Calculated properties

At the GAM level, tetragonal VTaSi (space group I4/mmm) shows a volume of 15.0 Å³ per atom. At the DFT (PBEsol) level, tetragonal NiPdCu<sub>4</sub>Zn<sub>6</sub> (space group I4/mmm) shows a density of states within about 0.4 eV of the Fermi level of 0.326 states/eV per atom.